Simulation summary

Task: estimate the rev-vdW-DF2 result for the band of the antisymmetric Si-O stretch of O bonded to two Si (one mode per cell) at the reacting site before the step O-SiMe3* + Si2Cl6 → O-Si(SiCl3)Cl2* + SiMe3Cl (earlier: SiMe3(NMe2) binds at O-H and loses NMe2 as HNMe2; SiCl3 = trichlorosilyl) on (101) surface of α-cristobalite SiO₂ with 4.9 Q³ silanols/nm² (A_cell = 1.6 nm²) (remark: such values missed their lab check in r2SCAN+rVV10).
Answer: harmonic wavenumber 1042 cm-1